Task: estimate the optB88-vdW//r²SCAN+rVV10 result for Mo(CO)6 adsorbed on monoclinic HfO2(-111) hydroxylated to 2.3 OH/nm² at terminal sites and 2.3 OH/nm² at bridging sites (A = 1.31 nm² per cell) (remark: not checked against measurements).
Answer: molecular adsorption energy, E(surface + molecule) − E(surface) − E(molecule) -0.87 eV